{"compound": "S8SnTiZr2", "space_group": "C2/c", "method": "r2SCAN+rVV10", "average electron effective mass [m₀]": 0.28}
{"compound": "N8Si3Zr3", "space_group": "P-6", "method": "PBE", "average electron effective mass [m₀]": 0.45}
{"compound": "GeSi5C5Sn", "space_group": "R3", "system": "+1% biaxial strain in the (0001) plane", "method": "MS2", "average electron effective mass [m₀]": 0.36}
{"compound": "Li2ScAsS4", "space_group": "C2/m", "method": "MS2", "average electron effective mass [m₀]": 1.02}